Simulation summary

Crystal	Space group	System	Functional	Remark	Result
TiTa2Al9	Fmmm	+1.5% biaxial strain in the (001) plane, other dimensions held	EAM (force field)	-	elastic strain energy 4.016 meV atom⁻¹; average in-plane stress (tensile positive) 2.416 GPa
cristobalite-type BPO4	-	-0.5% uniaxial strain along [100]	MACE-MPA-0 (machine-learned potential)	-	elastic strain energy 0.102 meV atom⁻¹; uniaxial normal stress (compression negative) -0.597 GPa
SnCdTe2	R3m	+3% shear strain between [1-100] and [11-20]	PBE+D3(BJ)	-	elastic strain energy 1.185 meV atom⁻¹; shear stress 0.370 GPa
Mg3InGaO6	R3m	-3% uniaxial strain along [0001]	MACE-MPA-0 (machine-learned potential)	-	elastic strain energy 5.448 meV atom⁻¹; uniaxial normal stress (compression negative) -4.637 GPa
GeSi3	P3m1	-1.6% uniaxial strain along [0001]	MACE-MPA-0 (machine-learned potential)	-	elastic strain energy 3.055 meV atom⁻¹; uniaxial normal stress (compression negative) -2.886 GPa
AlGa3N4	Cm	+3% shear strain between [001] and [010]	DFT-LDA	-	elastic strain energy 3.544 meV atom⁻¹; shear stress 3.476 GPa
GeSi2N4	P21/m	+0.8% biaxial strain in the (001) plane	DFT (PBE)	-	elastic strain energy 1.563 meV atom⁻¹; average in-plane stress (tensile positive) 3.147 GPa
Cd2STe	Cm	+3% biaxial strain in the (010) plane, other dimensions held	PET-OMAD-S+D3(BJ) (machine-learned potential)	-	elastic strain energy 17.56 meV atom⁻¹; average in-plane stress (tensile positive) 3.112 GPa
AlSe	-	nanosheet, +1.5% uniaxial strain along a shortest lattice vector	CHGNet 0.3.0+D3(BJ) (machine-learned potential)	-	elastic strain energy 0.870 meV atom⁻¹; in-plane uniaxial stress (+ tensile, − compressive) 0.441 N/m
MoSeTe	P-6m2	-1% biaxial strain in the (0001) plane	rev-vdW-DF2	-	elastic strain energy 2.793 meV atom⁻¹; average in-plane stress (tensile positive) -1.888 GPa
GaAlAsSb	P3m1	+3.6% uniaxial strain along [1-100]	r2SCAN meta-GGA	-	elastic strain energy 9.497 meV atom⁻¹; uniaxial normal stress (compression negative) 3.275 GPa
α-cristobalite SiO2	-	+2.25% shear strain between [001] and [100]	PET-MAD-S 1.6 (machine-learned potential)	-	elastic strain energy 1.611 meV atom⁻¹; shear stress 1.589 GPa
SnPbSeTe	P21/m	-1.2% biaxial strain in the (100) plane	DFT-LDA	doubtful	elastic strain energy 2.744 meV atom⁻¹
WO2F2	Pmc21	-1% biaxial strain in the (100) plane	rev-vdW-DF2	-	elastic strain energy 2.963 meV atom⁻¹; average in-plane stress (tensile positive) -2.100 GPa
rock-salt InN	Fm-3m	+2.25% shear strain between [110] and [001]	GFN1-xTB (tight binding)	-	elastic strain energy 1.132 meV atom⁻¹; shear stress 1.133 GPa
InGaAl2Sb4	Cm	+0.5% uniaxial strain along [001]	DFT (PBEsol)	-	elastic strain energy 0.136 meV atom⁻¹; uniaxial normal stress (compression negative) 0.378 GPa
SnSi7	Pm	+1.5% biaxial strain in the (100) plane	DFT-LDA	-	elastic strain energy 6.137 meV atom⁻¹; average in-plane stress (tensile positive) 3.039 GPa
Pt3Al	Pm-3m	+1.5% uniaxial strain along [110]	EAM (force field)	-	elastic strain energy 1.750 meV atom⁻¹; uniaxial normal stress (compression negative) 2.409 GPa
Co4NiSi10	I4/mmm	-2% biaxial strain in the (110) plane	PET-OMat-S (machine-learned potential)	-	elastic strain energy 7.074 meV atom⁻¹; average in-plane stress (tensile positive) -4.218 GPa
HfMoN2	P-3m1	+2% biaxial strain in the (0001) plane	PET-OMat-S (machine-learned potential)	-	elastic strain energy 8.783 meV atom⁻¹; average in-plane stress (tensile positive) 6.335 GPa
Hf3TiS8	-	nanosheet, -1% biaxial strain in its plane	r2SCAN meta-GGA	-	elastic strain energy 2.466 meV atom⁻¹; average in-plane stress σ2D (+ tensile, − compressive) -1.081 N/m
TiTaSi2	R-3m	+1% biaxial strain in the (0001) plane	MACE-MPA-0 (machine-learned potential)	-	elastic strain energy 1.627 meV atom⁻¹; average in-plane stress (tensile positive) 1.587 GPa
zinc-blende CdTe	F-43m	+3% shear strain between [110] and [001]	Stillinger-Weber (force field)	-	elastic strain energy 1.714 meV atom⁻¹; shear stress 0.531 GPa
Au2PbPSb	Amm2	+3.6% uniaxial strain along [010], other dimensions held	PET-OMAD-S (machine-learned potential)	-	elastic strain energy 6.467 meV atom⁻¹; uniaxial normal stress (compression negative) 2.158 GPa
TiMoCo6	P-6m2	-2.4% biaxial strain in the (0001) plane	EAM (force field)	-	elastic strain energy 14.68 meV atom⁻¹; average in-plane stress (tensile positive) -8.411 GPa
YSc2InN4	I-4m2	-2% biaxial strain in the (001) plane	MACE-MPA-0+D3(BJ) (machine-learned potential)	-	elastic strain energy 12.71 meV atom⁻¹; average in-plane stress (tensile positive) -8.553 GPa
hcp Cu	-	+2.4% biaxial strain in the (11-20) plane, other dimensions held	ADP (force field)	-	elastic strain energy 11.78 meV atom⁻¹; average in-plane stress (tensile positive) 6.338 GPa
GeSi4C5	Cm	-1.5% uniaxial strain along [010]	RPBE+D3	doubtful: it includes the strain energy of another functional's geometry	elastic strain energy 5.614 meV atom⁻¹
zinc-blende InP	F-43m	-1.5% biaxial strain in the (001) plane	DFT (PBEsol)	-	elastic strain energy 3.626 meV atom⁻¹; average in-plane stress (tensile positive) -1.412 GPa
GeScSbSe4	I-4m2	+1.2% uniaxial strain along [001]	PET-OMat-S (machine-learned potential)	-	elastic strain energy 1.221 meV atom⁻¹; uniaxial normal stress (compression negative) 1.274 GPa
Cs5ClBr4	I4/m	+4.5% shear strain between [100] and [001]	BLYP	-	elastic strain energy 1.373 meV atom⁻¹; shear stress 0.191 GPa
HfTiSi2	P21/m	+2.4% biaxial strain in the (001) plane	PET-OMat-S (machine-learned potential)	-	elastic strain energy 14.92 meV atom⁻¹; average in-plane stress (tensile positive) 5.953 GPa